Within PET-OMat-S (machine-learned potential), a neutral Y vacancy in YFeGe2 (R-3m) (32-atom cell, from the pure elements) (remark: not the ground state) is found to have a formation energy of 3.16 eV.
The (010) facet of orthorhombic CrZr2N3 (Immm) (4.5 Å thin film) was studied in HSE06, where its theoretical band gap equals 0.00 eV.